Computed values

| compound | symmetry | system | method | remark | result |
|---|---|---|---|---|---|
| pyrite-type SnO2 | Pa-3 | Rh substituting for Sn, 1 in 16 | DFT-r2SCAN | - | total spin magnetic moment of the cell 1 μ_B; largest atomic spin magnetic moment 0.527 μ_B |
| InGa2PAs2 | #156 | C_P defect (site 2 of 2), 1 in every 8 substituted | DFT (LDA) | doubtful | total spin magnetic moment of the cell 0.001 μ_B; largest atomic spin magnetic moment 0.000 μ_B |
| Sc2CrIr5B2 | #127 | O_B defect, 1 in every 8 substituted | HISS | - | total spin magnetic moment of the cell 10.73 μ_B; largest atomic spin magnetic moment 3.051 μ_B |
| CsKZnSn | P21/m | neutral Sn vacancy, 32-atom cell | DFT-r2SCAN | - | total spin magnetic moment of the cell 0.000 μ_B; largest atomic spin magnetic moment 0.021 μ_B |
| melilite-type Ba2CoSi2O7 | - | Ni_Co defect, 1 in every 4 substituted | vdW-DF2 | - | total spin magnetic moment of the cell 11 μ_B; largest atomic spin magnetic moment 2.566 μ_B |
| L12 MnPt3 | - | Ir_Pt defect, 1 in every 24 substituted | DFT-PBEsol | doubtful | total spin magnetic moment of the cell 32.8 μ_B |
| bismuth indate | #62 | Cd_Bi defect, 1 in every 8 substituted | r²SCAN+D3(BJ)-ATM | - | total spin magnetic moment of the cell 1 μ_B; largest atomic spin magnetic moment 0.065 μ_B |
| CaV2O5 | P21/m | Hf substituting for Ca, 1 in 4 | DFT-r2SCAN | - | total spin magnetic moment of the cell 0.000 μ_B; largest atomic spin magnetic moment 1.158 μ_B |
| Al6C3N2 | R-3m | Fe substituting for Al (next to 3 C), 1 in 24 | r²SCAN+rVV10 | doubtful: the moment doesn't fit the electron count, so bands are partly filled on this k-mesh | total spin magnetic moment of the cell 4.333 μ_B; largest atomic spin magnetic moment 3.143 μ_B |
| MgCdZn2Se4 | P3m1 | Bi substituting for Zn (site 1 of 2), 1 in 8 | TASK | - | total spin magnetic moment of the cell 1.012 μ_B; largest atomic spin magnetic moment 0.401 μ_B |
| NaHgPbSb | #216 | Bi_Pb defect, dopant: Bi, 25% | DFT (LDA) | doubtful: the moment doesn't fit the electron count, so bands are partly filled on this k-mesh | total spin magnetic moment of the cell 0.683 μ_B; largest atomic spin magnetic moment 0.027 μ_B |
| GaAl5As6 | #115 | Ge_Ga defect, 1 in every 4 substituted | TASK | doubtful | total spin magnetic moment of the cell 0.126 μ_B; largest atomic spin magnetic moment 0.023 μ_B |
| LaHfNO2 | #24 | Vac_Hf (q = 0) defect, 30-atom supercell | r²SCAN+D3(BJ) | - | total spin magnetic moment of the cell 4 μ_B; largest atomic spin magnetic moment 1.010 μ_B |
| HgIn2Se2Te2 | C2 | Pb substituting for In (site 1 of 2), 1 in 10 | DFT (LDA) | doubtful | total spin magnetic moment of the cell 0.494 μ_B; largest atomic spin magnetic moment 0.110 μ_B |
| Na2FeSe2 | #72 | Ga_Fe defect, 1 in every 6 substituted | MN15-L | not the ground state | total spin magnetic moment of the cell 19 μ_B; largest atomic spin magnetic moment 3.485 μ_B |
| Ba3VO6 | #36 | Cs_Ba defect (7-fold site), dopant: Cs, 16.7% | LDA+U | doubtful: the cells may differ in a second way, such as a distortion that only some of them made, so their differences needn't come from the stated change | total spin magnetic moment of the cell 1 μ_B |
| Na3InP2O8 | #12 | Ge_P defect, 1 in every 8 substituted | DFT-r2SCAN | - | total spin magnetic moment of the cell 1 μ_B; largest atomic spin magnetic moment 0.658 μ_B |
| In3Ga3P2As4 | #156 | Vac_In (q = 0) defect (next to 1 As and 3 P), 48-atom supercell | DFT-r2SCAN | doubtful: the moment doesn't fit the electron count, so bands are partly filled on this k-mesh | total spin magnetic moment of the cell 1.217 μ_B; largest atomic spin magnetic moment 0.386 μ_B |
| scheelite hafnium germanate | - | Sr_Hf defect, 1 in every 4 substituted | DFT-r2SCAN | - | total spin magnetic moment of the cell 2 μ_B; largest atomic spin magnetic moment 0.273 μ_B |
| delafossite copper gallium oxide | - | Nb_Ga defect, dopant: Nb, 25% | HISS | - | total spin magnetic moment of the cell 2 μ_B |
| LuSeO3F | #11 | Br_O defect (3-fold site), 1 in every 12 substituted | DFT-PBEsol | - | total spin magnetic moment of the cell 1 μ_B |
| SrGa2B2O7 | R32 | Ge substituting for Ga, 25% Ge | DFT-r2SCAN | doubtful | total spin magnetic moment of the cell 0.440 μ_B; largest atomic spin magnetic moment 0.077 μ_B |
| LaScB2O6 | #148 | Ba_La defect, 1 in every 4 substituted | WC | - | total spin magnetic moment of the cell 0.973 μ_B; largest atomic spin magnetic moment 0.052 μ_B |
| gunningite (H2ZnSO5) | - | Vac_Zn (q = 0) defect, 36-atom supercell | mBEEF | doubtful: the moment doesn't fit the electron count, so bands are partly filled on this k-mesh | total spin magnetic moment of the cell 0.780 μ_B; largest atomic spin magnetic moment 0.108 μ_B |
| Ba3InS4Cl | #140 | Vac_Ba (q = 0) defect (10-fold site), 36-atom supercell | DFT-HSE06 | - | total spin magnetic moment of the cell 2 μ_B; largest atomic spin magnetic moment 0.213 μ_B |
| TiMoSTe3 | #156 | Ta_Ti defect, 1 in every 4 substituted | DFT (LDA) | doubtful: the moment doesn't fit the electron count, so bands are partly filled on this k-mesh | total spin magnetic moment of the cell 0.891 μ_B; largest atomic spin magnetic moment 0.138 μ_B |
| YCuS2 | #19 | Sb_S defect (site 1 of 2), 1 in every 16 substituted | DFT-PBEsol | doubtful | total spin magnetic moment of the cell 0.315 μ_B; largest atomic spin magnetic moment 0.054 μ_B |
| MnHfF6 | #225 | Vac_F (q = 0) defect, 32-atom supercell | DFT-PBEsol | - | total spin magnetic moment of the cell 19 μ_B; largest atomic spin magnetic moment 4.369 μ_B |
| double perovskite MgLa2GeO6 | - | In_Ge defect, 1 in every 4 substituted | DFT-PBEsol | - | total spin magnetic moment of the cell 1 μ_B; largest atomic spin magnetic moment 0.058 μ_B |
| HgMnF6 | R-3 | neutral F interstitial, 32-atom cell | DFT (LDA) | - | total spin magnetic moment of the cell 13 μ_B; largest atomic spin magnetic moment 2.815 μ_B |
| monoclinic WO3 | P21/c | Lu substituting for W (site 2 of 2), 1 in 8 | DFT-r2SCAN | - | total spin magnetic moment of the cell 3 μ_B; largest atomic spin magnetic moment 0.692 μ_B |
| RbSnBi | #186 | Al_Sn defect, 1 in every 8 substituted | AM05 | doubtful: the moment doesn't fit the electron count, so bands are partly filled on this k-mesh | total spin magnetic moment of the cell 0.778 μ_B; largest atomic spin magnetic moment 0.344 μ_B |